Calculated properties

triclinic C24H20ClNO2Te2 (P-1, No. 2) / rev-vdW-DF2 (remark: doubtful) / conduction-band effective mass: 7.95 m_e